Simulation summary

Compound, Space group, System, Method, Result
CoNiGe4, R-3m, "neutral Ge-on-Co antisite, 24-atom cell", PBEsol, density of states within about 0.4 eV of the Fermi energy 0.373 states/eV per atom
TaNbCN, P3m1, "oxygen atom occupying a nitrogen lattice site, doped with 11.1% oxygen and biaxially strained by -0.5% in the (0001) plane", PBE, density of states within about 0.4 eV of the Fermi energy 0.382 states/eV per atom
RuB2-type osmium diboride, -, "carbon atom occupying a boron lattice site, 25% C-doped", MS2, density of states within about 0.4 eV of the Fermi energy 0.185 states/eV per atom
nickel (Ni), Fm-3m, "platinum substitutional, 1/27 substitution", RPBE, density of states within about 0.4 eV of the Fermi energy 1.505 states/eV per atom; spin polarization around the Fermi energy -69.43 %; net spin magnetic moment per cell 17.52 μB; highest spin magnetic moment among all atomic sites 0.689 μB